First-principles data

In-Ga-Zn oxide (amorphous, 1:2:1 metal atomic ratio), O atom (bonded to 2 In and 1 Ga; 2.58 Å from the defect) at interstitial H (charge -1; as H on metal; nearest metals Ga at 1.6 Å, Ga at 1.8 Å, Ga at 2.8 Å, In at 3.0 Å and Ga at 3.2 Å) by HSE06 on r2SCAN geometries (remark: such values missed their lab check; a learned potential made the glass; usually not the lowest form at this charge) -> ¹⁷O quadrupolar coupling constant C_Q 5.05 MHz
hydroxylated (0001) surface of wurtzite ZnO with 5.6 bridging OH groups per nm², N atom (bonded to H and 2 C, and to Zn of the surface; donating an H bond to O) of intact adsorbed HNMe2, θ = 0.92 nm⁻² by r2SCAN+rVV10 (remark: the slab has an unscreened polarization field; a bond of the surface opens) -> N-H bond distance 1.04 Å, N-C bond distance 1.46 Å, N–Zn(surf) bond length 2.11 Å, H···O distance of the donated hydrogen bond 1.74 Å, vertical position with respect to the top non-H surface atom prior to adsorption 0.8 Å
rutile germanium dioxide in P4₂/mnm, no. 136, nitrogen substituting for oxygen neighboring nitrogen substituting for oxygen, charge -1, spin 1/2, about C1 symmetry, nucleus: Ge with 2 N at 1.83 to 1.91 Å and 4 O at 1.89 to 2.00 Å, 1.91 Å from the atom with the most spin by hybrid DFT (HSE06) (remark: the isotropic part lacks core polarization) -> germanium-73 hyperfine tensor eigenvalue closest to zero 15.9 MHz, principal HFCC A(⁷³Ge), intermediate in magnitude 16.6 MHz, largest-magnitude principal value of the ⁷³Ge hyperfine tensor 17.6 MHz
amorphous In-Zn oxide (In:Zn = 1:3), O atom (bonded to 4 Zn; 3.02 Å from the defect) at an O vacancy with one H 4.1 Å away (charge -1; as H on metal; the missing O was bonded to 1 In and 3 Zn; the metals nearest to the vacant site are In at 1.4 Å, Zn at 1.8 Å, Zn at 2.1 Å, Zn at 2.7 Å and Zn at 3.3 Å) by LAK on r2SCAN geometries (remark: such values missed their lab check; a learned potential made the glass; it may ionize in a larger cell; metals trap two of the electrons, and in HSE06 such forms are almost never as stable as charge +1) -> ¹⁷O quadrupolar coupling constant C_Q -2.28 MHz
In-Ga-Zn oxide (amorphous, 3:2:1 metal atomic ratio), In atom (bonded to 6 O at 2.09 to 2.30 Å), non-defective cell, melt-quench realization 4 by LAK on r2SCAN geometries (remark: such values missed their lab check, which had only other elements; a learned potential made the glass) -> ¹¹⁵In nuclear quadrupole coupling constant (C_Q) -164 MHz
cubic purple plague (AuAl₂) in Fm-3m, no. 225, silver substituting for aluminum, element-rich limits at μi = μi(pure element) or where a vacancy formation energy reaches zero, other compounds neglected by optB86b-vdW on r2SCAN geometries (remark: not checked against measurements) -> solution energy of Ag under Au-rich conditions, relative to bulk Ag 0.28 eV, solution energy of Ag under Al-rich conditions, relative to bulk Ag 0.94 eV
amorphous oxide of In and Zn in the atomic ratio 1:1, H atom (neighbours Zn at 1.68 Å (which has 3 O), In at 2.04 Å (5 O); nearest O at 2.72 and 2.87 Å) at an O vacancy holding one H (charge 0; as H on metal; the missing O was bonded to 2 In and 1 Zn; nearest metals Zn at 1.9 Å, In at 2.1 Å, In at 2.9 Å, In at 3.2 Å and In at 3.4 Å) by HSE06 on r2SCAN geometries (remark: not checked against measurements; a learned potential made the glass; it may ionize in a larger cell; this form is never the stable one in HSE06) -> isotropic hyperfine coupling a_iso(¹H) 47 MHz, ¹H hyperfine interaction along the principal axis of weakest coupling 43.6 MHz, ¹H A-tensor principal value (middle by absolute value) 43.8 MHz, principal ¹H hyperfine coupling constant of greatest magnitude 53.5 MHz
a single Si adatom on bare GaN(10-10) by r2SCAN+rVV10 (remark: not checked against measurements; a lower site may have been missed; one such structure, met by chance) -> Ead from the free atom, after surface incorporation or rearrangement -5.789 eV